Calculated properties

## Pd(111) on Sn-ended CaSnO3(010) (orthorhombic perovskite structure)
r²SCAN+rVV10 results
spacing: 1.97 Å

## Pd(001) on Al2O3(01−12) (corundum structure)
r²SCAN+rVV10 results
spacing: 2.05 Å

## LiGaO₂(100)/Ru(0001) interface
r²SCAN+rVV10 results
spacing: 2.02 Å

## LaScO₃(001)/NiAl(110) interface
r²SCAN+rVV10 results
spacing: 1.98 Å

## Ti-terminated PbTiO₃(100)/Os(0001) interface
r²SCAN+rVV10 results
spacing: 2.10 Å

## LaAlO₃(101̄4)/CuPd(110) interface
r²SCAN+rVV10 results
spacing: 1.80 Å

## YAlO₃(100)/TiAl(101) interface
r²SCAN+rVV10 results
spacing: 1.71 Å

## CaZrO₃(001)/Rh(111) interface
r²SCAN+rVV10 results
spacing: 1.77 Å

## Rh(001) on HfO2(100) (polar orthorhombic hafnia structure)
r²SCAN+rVV10 results
spacing: 1.56 Å

## Pb(111) on TaN(110) (rock salt structure)
r²SCAN+rVV10 results
spacing: 2.50 Å

## LaOBr(001)/Ru(0001) interface
r²SCAN+rVV10 results
spacing: 2.61 Å

## rutile-type TiO₂(100)/TiN(001) interface
r²SCAN+rVV10 results
spacing: 2.06 Å